Simulation summary

We ran PBE0-D3(BJ)//ωB97X-D3(BJ) on the gas-phase oxidative addition WCp2 + HBr → WHCp2Br (remark: the same calculation in ωB97M-V missed its lab check on transition metals' reaction enthalpies; strong spin-orbit coupling is left out) and found that its reaction enthalpy ΔHr (298 K) is -236.0 kJ mol⁻¹.
When the gas-phase dissociative ionization e⁻ + Co(vtms)(CO)2(NO) → Co(vtms)(CO)(NO) + CO⁺ + 2 e⁻ (vtms: vinyltrimethylsilane) is calculated with B2GP-PLYP-D3(BJ)//ωB97X-D3(BJ) (remark: not checked against measurements), the minimum energy thermochemically required for the reaction at 0 K is 15.32 eV.
We ran ωB97M-V//ωB97X-D3(BJ) on the gas-phase ligand exchange Pt(MeCp)(CH3)3 + Al(C2H5)3 → Pt(C2H5)(MeCp)(CH3)2 + Al(C2H5)2(CH3) (remark: not checked against measurements; a lower saddle may exist) and found that its relative enthalpy ΔH of the singlet TS in step 2 of 2 at 298 K (separated reactants as zero) is 66.0 kJ mol⁻¹.
We ran PBEsol ΔSCF on r²SCAN+rVV10 geometries on a surface Si atom (bonded to 3 N, and to N of the adsorbate; 0.2 Å below the adsorbate-free surface's top heavy atom) beside reacted SiH3(NMe2) (split into C2H8NSi (on N and Si) and H (on Si)) on bare β-Si3N4(0001) (coverage 0.67 per nm²) (remark: its lab check passed, but had no case like this; the surface is metastable, as it has a lower form; other products may be lower) and found that its Si 2p3/2 binding energy (referenced to the vacuum level of the adsorbate-free surface, calibrated to one measured line) is 106.96 eV and its EB(Si 2p3/2) − EB(substrate Si 2p3/2) is 0.24 eV.
We ran LAK on r²SCAN geometries on an O atom (bonded to 1 In and 3 Zn at 1.94 to 2.33 Å) in amorphous InZnO_x (In/Zn = 1/5) (defect-free, quenched sample 6) (remark: such values missed their lab check; a learned potential made the glass) and found that its ¹⁷O C_Q is -2.27 MHz.
We ran r²SCAN+rVV10 on rev-vdW-DF2 geometries on an ordered monolayer of the thiol C11H24S (R-SH → RS* + ½ H2, R = undecyl) on bare Al(111) (4.15 molecules per nm², 2 per cell) (remark: not checked against measurements; a thicker slab binds a little more weakly) and found that its energy of reaction per attached molecule starting from the unfunctionalised substrate and the gas (negative if downhill) is -2.00 eV.
When the reaction Ru(CH2CHCH2)2(cod)* + O* → Ru(CH2CHCH2)(cod)* + CH2CHCH2O* on Ru(0001) precovered with 7.5 O per nm² (1.59 nm² cell, cod: 1,5-cyclooctadiene) is calculated with harmonic transition-state theory on RPBE//rev-vdW-DF2 (remark: the barrier may be too high, as the path starts above the reactants' lowest state; only an estimate, as no saddle converged; may be too fast, as any rise to the separated fragments isn't counted), the lg(kf/s⁻¹) at 200 °C, site-normalised, unit coverages is -8.6, the lg(kf/s⁻¹) at 300 °C, site-normalised, unit coverages is -4.8 and the lg(kf/s⁻¹) at 400 °C, site-normalised, unit coverages is -2.2.
We ran RPBE on r²SCAN geometries on interstitial Ta in NbC in Fm-3m (remark: not checked against measurements; the ideal crystal is unstable in this method; it pushes an atom of Nb off its site) and found that its dissolution energy of Ta, referenced to bulk Ta is 9.79 eV.